YNbO4 (P-4m2) (at 20 GPa) was studied in vdW-DF (remark: doubtful), where its conduction-band effective mass equals 0.61 m_0.